* (100)-oriented MgGa2SiN4 surface in I-42m, #121, 9.1 Å thick film: HSE calculated minimum direct band gap 0.989 eV
* InGa3N2As2 in Pm, #6: r2SCAN+SOC density of states N(E) averaged over approximately EF ± 0.4 eV 0.082 states/eV per atom
* Mg3ScNi4 in P4/mmm: GAM (remark: doubtful: it includes the strain energy of another functional's geometry) formation energy from the elements -0.16 eV per atom
* HgHI in P1, #1, sheet, 1-layer slab: HSEsol VBM depth below vacuum 6.62 eV
* Ti3NiAl6 in Amm2, #38: GGA-PBEsol (remark: doubtful: the cell and its end members may not have kept one structure) ΔE_mix vs. I4/mmm Ti2Al3 and I4/mmm Ni2Al3 56.72 meV per atom
* Nb5Ir7 in Pmm2, #25, Fe substituting for Ir (FeIr) (site 5 of 5), 1/14 substitution: HSEsol density of states N(E) averaged over approximately EF ± 0.4 eV 0.622 states/eV per atom, spin polarisation near the Fermi level -0.72 %, total magnetization of the cell 4.471 Bohr magnetons, maximum local spin moment 3.277 Bohr magnetons
* Y2Cu3InGa4 in P-4m2, #115, neutral In-on-Y antisite (InY), vs. pure elements, 30 atoms/cell: MACE-MPA-0 (machine-learned potential) formation energy 2.76 eV
* Fe3Al in Fm-3m: DFT-LDA density of states N(E) averaged over approximately EF ± 0.4 eV 1.162 states/eV per atom, spin polarisation near the Fermi level -19.28 %, maximum local spin moment 2.309 Bohr magnetons [expt.: ordered moment = 1.46 μB (D03, for Fe, 298 K, A site, neutron diffraction)]